Simulation summary

EtI adsorbed on bare W(110), intact molecule, surface coverage 0.88 nm^-2
functional: vdW-DF2
remark: at best metastable, as a reacted form is lower in r2SCAN+rVV10
shortest bond from adsorbate I to surface W: 2.98 Å